Crystal; Symmetry; Theory; Bulk modulus B_0 [GPa]
Pt3Pd7 intermetallic; C2/m, No. 12; EAM (force field); 247
LaZnIn; C2/m; r²SCAN; 55
Sc2TaV5Ru8; I4/mmm; PBEsol; 241
barium palladium phosphide BaPdP; I41md, No. 109; PBEsol; 77